Crystal & Space group & Theory & Remark & Result \\
\hline
Cu2F5 & C2/c & r2SCAN meta-GGA & - & C$_{44}$ 76.5 GPa; C$_{55}$ 27.5 GPa; C$_{66}$ 30.2 GPa; C$_{15}$ -1.3 GPa; C$_{25}$ -13.9 GPa; C$_{35}$ -21.0 GPa \\
monoclinic IrS$_{2}$ & C2/m, #12 & r2SCAN meta-GGA & - & C$_{11}$ 315 GPa; C$_{12}$ 97.7 GPa; C$_{13}$ 96.3 GPa; C$_{22}$ 277 GPa; C$_{23}$ 70.6 GPa; C$_{33}$ 119 GPa \\
ScNbCo2Bi2 & Pmn21 & r2SCAN meta-GGA & - & C$_{44}$ 58.5 GPa; C$_{55}$ 55.6 GPa; C$_{66}$ 87.1 GPa \\
MgTiB4 & Immm & r2SCAN meta-GGA & - & C$_{11}$ 574 GPa; C$_{12}$ 69.0 GPa; C$_{13}$ 47.8 GPa; C$_{22}$ 531 GPa; C$_{23}$ 72.0 GPa; C$_{33}$ 377 GPa \\
trigonal As$_{4}$Ca$_{3}$Cu$_{2}$Zn$_{2}$ & P$\bar{3}$m1, #164 & r2SCAN meta-GGA & - & C$_{11}$ 160 GPa; C$_{12}$ 43.8 GPa; C$_{13}$ 30.8 GPa; C$_{33}$ 103 GPa; C$_{44}$ 34.3 GPa; C$_{14}$ -2.4 GPa \\
Ca2MgNi2 & Immm & r2SCAN meta-GGA & - & C$_{44}$ 21.1 GPa; C$_{55}$ 33.9 GPa; C$_{66}$ 34.0 GPa \\
orthorhombic Ca$_{3}$H$_{2}$Pb & Cmcm, #63 & r2SCAN meta-GGA & - & C$_{11}$ 58.8 GPa; C$_{12}$ 19.5 GPa; C$_{13}$ 25.5 GPa; C$_{22}$ 58.5 GPa; C$_{23}$ 23.8 GPa; C$_{33}$ 81.6 GPa \\
C16H38I2N4O2 & P-1 & r²SCAN+rVV10 & - & C$_{11}$ 22.7 GPa; C$_{12}$ 8.9 GPa; C$_{13}$ 10.2 GPa; C$_{22}$ 23.8 GPa; C$_{23}$ 9.3 GPa; C$_{33}$ 19.2 GPa \\
Nb6VAu & Cmmm & r2SCAN meta-GGA & - & C$_{11}$ 244 GPa; C$_{12}$ 133 GPa; C$_{13}$ 148 GPa; C$_{22}$ 247 GPa; C$_{23}$ 148 GPa; C$_{33}$ 242 GPa \\
CrTi2S6 & C2/m & r²SCAN+rVV10 & - & C$_{44}$ 29.5 GPa; C$_{55}$ 28.7 GPa; C$_{66}$ 22.2 GPa; C$_{15}$ 17.3 GPa; C$_{25}$ 1.3 GPa; C$_{35}$ 27.8 GPa \\
triclinic C$_{12}$H$_{10}$ClFN$_{2}$O$_{2}$ & P$\bar{1}$, #2 & r²SCAN+rVV10 & - & C$_{11}$ 21.3 GPa; C$_{12}$ 6.6 GPa; C$_{13}$ 5.2 GPa; C$_{22}$ 16.8 GPa; C$_{23}$ 15.0 GPa; C$_{33}$ 29.4 GPa \\
monoclinic Fe$_{6}$GeNi & C2/m, #12 & r2SCAN meta-GGA & - & C$_{11}$ 271 GPa; C$_{12}$ 126 GPa; C$_{13}$ 97.2 GPa; C$_{22}$ 244 GPa; C$_{23}$ 111 GPa; C$_{33}$ 296 GPa \\
monoclinic BaF$_{7}$GaZn & P2$_{1}$/c, #14 & r2SCAN meta-GGA & - & C$_{11}$ 91.6 GPa; C$_{12}$ 46.0 GPa; C$_{13}$ 52.2 GPa; C$_{22}$ 142 GPa; C$_{23}$ 48.1 GPa; C$_{33}$ 96.1 GPa \\
Eu3Al2P4 & C2/c & r2SCAN meta-GGA & - & C$_{11}$ 113 GPa; C$_{12}$ 26.2 GPa; C$_{13}$ 37.3 GPa; C$_{22}$ 139 GPa; C$_{23}$ 27.5 GPa; C$_{33}$ 92.2 GPa \\
Ti3Ni4Al2 & P-3m1 & r2SCAN meta-GGA & - & C$_{11}$ 283 GPa; C$_{12}$ 115 GPa; C$_{13}$ 96.0 GPa; C$_{33}$ 305 GPa; C$_{44}$ 38.1 GPa; C$_{14}$ -28.8 GPa \\
Ca2MgAsP & Cmc21 & r2SCAN meta-GGA & - & C$_{11}$ 118 GPa; C$_{12}$ 32.7 GPa; C$_{13}$ 28.9 GPa; C$_{22}$ 91.3 GPa; C$_{23}$ 34.5 GPa; C$_{33}$ 56.8 GPa \\
orthorhombic Mg$_{3}$MnTe$_{4}$ & Pmn2$_{1}$, #31 & r²SCAN+rVV10 & - & C$_{44}$ 10.6 GPa; C$_{55}$ 10.7 GPa; C$_{66}$ 12.0 GPa \\
Ti6Pt5Ga & C2/m & r2SCAN meta-GGA & - & C$_{11}$ 339 GPa; C$_{12}$ 105 GPa; C$_{13}$ 126 GPa; C$_{22}$ 340 GPa; C$_{23}$ 127 GPa; C$_{33}$ 335 GPa \\
orthorhombic Co$_{3}$La$_{4}$O$_{10}$ & Fmm2, #42 & r²SCAN+U & - & C$_{11}$ 294 GPa; C$_{12}$ 114 GPa; C$_{13}$ 122 GPa; C$_{22}$ 275 GPa; C$_{23}$ 122 GPa; C$_{33}$ 285 GPa \\
Au2P2S6 & C2/m & r²SCAN+rVV10 & - & C$_{44}$ 10.0 GPa; C$_{55}$ 5.5 GPa; C$_{66}$ 14.4 GPa; C$_{15}$ 1.8 GPa; C$_{25}$ -2.4 GPa; C$_{35}$ -0.1 GPa \\
trigonal Au$_{2}$MgYZn$_{2}$ & P$\bar{3}$m1, #164 & r2SCAN meta-GGA & - & C$_{11}$ 173 GPa; C$_{12}$ 92.7 GPa; C$_{13}$ 56.3 GPa; C$_{33}$ 109 GPa; C$_{44}$ 26.4 GPa; C$_{14}$ -0.3 GPa \\
SrMg9Cu3 & C2/m & r2SCAN meta-GGA & - & C$_{44}$ 38.0 GPa; C$_{55}$ 16.6 GPa; C$_{66}$ 20.7 GPa; C$_{15}$ -1.5 GPa; C$_{25}$ -6.1 GPa; C$_{35}$ 0.1 GPa \\
orthorhombic Cu$_{3}$LaSr & Cmcm, #63 & r2SCAN meta-GGA & - & C$_{44}$ 11.6 GPa; C$_{55}$ 13.2 GPa; C$_{66}$ 13.8 GPa \\
tetragonal HfMoNb & I4mm, #107 & r2SCAN meta-GGA & elastically unstable & C$_{11}$ 273 GPa; C$_{12}$ 112 GPa; C$_{13}$ 108 GPa; C$_{33}$ 257 GPa; C$_{44}$ -3.8 GPa; C$_{66}$ 3.0 GPa \\